With r2SCAN, we obtain for Ba5As3 in No. 193 (+1.5% equibiaxial strain in (0001)) a density of states within about 0.4 eV of the Fermi level of 0.375 states/eV per atom, an energy relative to the unstrained cell of 3.676 meV/atom and a mean in-plane stress, positive in tension of 1.063 GPa.
Calculations on HfIrSi in Pnma with PBEsol yield a density of states within about 0.4 eV of the Fermi level of 0.505 states/eV per atom, a shear modulus (Hill average) of 122.2 GPa, a Young's modulus (Hill average) of 310.9 GPa, a Poisson's ratio (Hill average) of 0.273, a longitudinal speed of sound in a polycrystal of 5.238 km/s and a transverse speed of sound in a polycrystal of 2.928 km/s.
Calculations on OsBi6O12 in No. 148 (under 4 GPa) with PBEsol yield a density of states within about 0.4 eV of the Fermi level of 0.310 states/eV per atom.
Calculations on IrCo6Ni5 in No. 65 (uniaxial strain ∥ [001]: +1.5%) with HSE06 yield a density of states within about 0.4 eV of the Fermi level of 0.411 states/eV per atom, a spin polarisation near the Fermi level of -44.55 % and a largest spin moment on one atom of 2.171 μB.
With r2SCAN, we obtain for ordered ScHf0.5Zr1.5Al3 in No. 1 a density of states within about 0.4 eV of the Fermi level of 0.701 states/eV per atom and an energy relative to the Imm2 order with 33% unlike pairs of -3.482 meV/atom.
Calculations on PdCu6Al7 in No. 10 with PBEsol yield a density of states within about 0.4 eV of the Fermi level of 0.233 states/eV per atom.
Calculations on HfRuGe in No. 62 with HSE06 yield a density of states within about 0.4 eV of the Fermi level of 0.176 states/eV per atom.
Calculations on Zr3NbAl2C2 in No. 164 with PBEsol yield a density of states within about 0.4 eV of the Fermi level of 0.425 states/eV per atom.
With v2-sregTM, we obtain for ordered ZrNbAl0.5Ga0.5 in No. 107 a density of states within about 0.4 eV of the Fermi level of 0.862 states/eV per atom.
With rev-vdW-DF2, we obtain for ordered Ge0.5Si4.5C in No. 156 (at the lattice parameters of SnSi9C2) a density of states within about 0.4 eV of the Fermi level of 0.130 states/eV per atom.
With LDA, we obtain for La2NiSb in No. 62 (uniaxial strain ∥ [001]: +2%) a density of states within about 0.4 eV of the Fermi level of 0.828 states/eV per atom.
With rVV10, we obtain for C4N5S3 in No. 2 (under 1.5 GPa) a density of states within about 0.4 eV of the Fermi level of 0.170 states/eV per atom.